Simulation summary

| compound | symmetry | case | method | result |
|---|---|---|---|---|
| Al3N4Sc | R3m | - | DFT (PBEsol) | elastic constant C33 393.3 GPa; elastic constant C44 23.45 GPa; ν_VRH 0.352 |
| AsBiSe3 | R3m | - | rVV10 | elastic constant C33 48.28 GPa; elastic constant C44 25.38 GPa; ν_VRH 0.262 |
| N5Sc4Zr | I4/m | on the lattice of Y4ZrN5 | DFT (r2SCAN) | elastic constant C33 141.5 GPa; elastic constant C44 144.9 GPa; ν_VRH 0.113; speed of sound (longitudinal, polycrystalline) 6.992 km/s; S-wave velocity of the polycrystalline material 4.617 km/s; Debye characteristic temperature from elastic data 624.3 K |
| Ca2Ge3Ir4Zn | P-4m2 | - | DFT (r2SCAN) | elastic constant C33 209.8 GPa; elastic constant C44 41.71 GPa; ν_VRH 0.358; speed of sound (longitudinal, polycrystalline) 4.464 km/s; S-wave velocity of the polycrystalline material 2.102 km/s; Debye characteristic temperature from elastic data 269.6 K |